Simulation summary

wurtzite GaN (P63mc, No. 186), V_{Ga}–Cd_{Ga} complex by DFT (r2SCAN) (remark: Cd_Ga–v_Ga(+1) can rearrange into a lower defect; the host may rearrange around Cd_Ga–v_Ga(+1); Cd_Ga–v_Ga(0) can rearrange into a lower defect; the host may rearrange around Cd_Ga–v_Ga(0); Cd_Ga–v_Ga can rearrange into a lower defect) -> (+/0) level relative to the valence band maximum 0.46 eV